Formula, Case, Functional, Remark, Result
the gas-phase oxidative addition RhCl(CO)2 + Si2H6 → Rh(SiH3)2Cl(CO)2, -, PBE0-D3(BJ)//ωB97X-D3(BJ), the same calculation in ωB97M-V missed its lab check on transition metals' reaction enthalpies, ΔH_rxn at 298 K -120.2 kJ mol⁻¹
gas-phase reaction CuEt → CuH + C2H4, -, CCSD(T)//PBE0-D3(BJ), not checked against measurements, enthalpy of reaction at 298 K 103.4 kJ mol⁻¹
gas-phase reaction CHF3 → CF2 + HF, -, ωB97M-V//PBE0-D3(BJ), not checked against measurements, enthalpy of reaction at 298 K 228.5 kJ mol⁻¹
gas-phase reaction BiI3 + H2O → BiI2(OH) + HI, -, ωB97M-V//PBE0-D3(BJ), not checked against measurements, enthalpy of reaction at 298 K 92.7 kJ mol⁻¹; reaction free energy at 298 K and 1 bar 88 kJ mol⁻¹; reaction free energy at 500 K and 1 bar 84 kJ mol⁻¹; reaction free energy at 700 K and 1 bar 79 kJ mol⁻¹
gas-phase reaction SnCl2 + NH3 → SnCl(NH2) + HCl, -, ωB97M(2)//PBE0-D3(BJ), not checked against measurements, enthalpy of reaction at 298 K 75.3 kJ mol⁻¹
gas-phase reaction InH2Ph → InH + C6H6, -, ωB97M(2)//PBE0-D3(BJ), not checked against measurements, enthalpy of reaction at 298 K -10.6 kJ mol⁻¹
gas-phase reaction Hf(CH3O)3Cp + cyclo[NHSiH2NHSiH2] → Hf(cyclo[NSiH2NHSiH2])(CH3O)2Cp + CH3OH, second reactant: a molecular model of a silazane ring of two Si; surface modeled: silicon nitride, ωB97M-V//ωB97X-D3(BJ), not checked against measurements; a structure keeps a stray imaginary mode, ΔH_rxn at 298 K 34.4 kJ mol⁻¹; molar Gibbs energy change on reaction at 100 °C and a pressure of 1 bar 40.1 kJ mol⁻¹; molar Gibbs energy change on reaction at 200 °C and a pressure of 1 bar 41.8 kJ mol⁻¹; molar Gibbs energy change on reaction at 300 °C and a pressure of 1 bar 43.6 kJ mol⁻¹; molar Gibbs energy change on reaction at 400 °C and a pressure of 1 bar 45.3 kJ mol⁻¹
the gas-phase abstraction Ir(MeCp)(cod) + H → Ir(cyclo[CH2CH2CHCHCH2CHCHCH])(MeCp) + H2, "cod: 1,5-cyclooctadiene", ωB97M-V//ωB97X-D3(BJ), this method missed its lab check on transition metals' reaction enthalpies, ΔH_rxn at 298 K -46.8 kJ mol⁻¹; molar Gibbs energy change on reaction at 100 °C and a pressure of 1 bar -57.2 kJ mol⁻¹; molar Gibbs energy change on reaction at 200 °C and a pressure of 1 bar -60.3 kJ mol⁻¹; molar Gibbs energy change on reaction at 300 °C and a pressure of 1 bar -63.5 kJ mol⁻¹; molar Gibbs energy change on reaction at 400 °C and a pressure of 1 bar -66.7 kJ mol⁻¹
gas-phase reaction Mo(EtCp)2H2 + NH3 → Mo(EtCp)H2(NH2) + EtCpH, -, CCSD(T)//PBE0-D3(BJ), not checked against measurements, enthalpy of reaction at 298 K 231.3 kJ mol⁻¹
gas-phase reaction MoOBr3 → MoBr3 + O, -, r2SCAN-D4//PBE0-D3(BJ), not checked against measurements, enthalpy of reaction at 298 K 617.3 kJ mol⁻¹
the gas-phase oxidative addition Rh(acac)(CO) + HI → RhH(acac)I(CO), acac: acetylacetonate, ωB97M-V//ωB97X-D3(BJ), this method missed its lab check on transition metals' reaction enthalpies, ΔH_rxn at 298 K -153.0 kJ mol⁻¹; molar Gibbs energy change on reaction at 100 °C and a pressure of 1 bar -97.5 kJ mol⁻¹; molar Gibbs energy change on reaction at 200 °C and a pressure of 1 bar -82.2 kJ mol⁻¹; molar Gibbs energy change on reaction at 300 °C and a pressure of 1 bar -66.9 kJ mol⁻¹; molar Gibbs energy change on reaction at 400 °C and a pressure of 1 bar -51.7 kJ mol⁻¹
the gas-phase reaction Al(N(CH3)2)2(iPr-amd) → AlH(N(CH3)2)(iPr-amd) + CH3NCH2, "iPr-amd: N,N'-diisopropylacetamidinate", RPBE//PBE0-D3(BJ), not checked against measurements, enthalpy of reaction at 298 K 111.4 kJ mol⁻¹